Simulation summary

YSc4AlN6 in C2/m, neutral Sc vacancy (V_Sc) (site 2 of 2), cell size N_atoms = 36
functional: PBEsol
theoretical largest Eg near the Fermi energy: 0.672 eV
theoretical E_LUMO − E_HOMO: 0.000 eV

Zr2TiSn2Se10 in P3m1, neutral Zr antisite on the Sn site (Zr_Sn) (site 1 of 2), cell size N_atoms = 45
functional: HISS
theoretical largest Eg near the Fermi energy: 0.776 eV
theoretical E_LUMO − E_HOMO: 0.776 eV